GGA-PBEsol predicts that InAs in F-43m (in compression along [110], other stresses relaxed) (remark: not checked against measurements; in r2SCAN an instability sets in before the peak) has a theoretical compressive strength at the first true-stress peak of 13.2 GPa and an engineering compressive strain at the ideal compressive strength of 16.6 %.
RPBE predicts that zinc oxide in P6$_{3}$mc (wurtzite-type, compressed along [10-10] with transverse and shear stresses relaxed to zero) (remark: not checked against measurements) has a theoretical compressive strength at the first true-stress peak of 12.1 GPa and an engineering compressive strain at the ideal compressive strength of 16 %.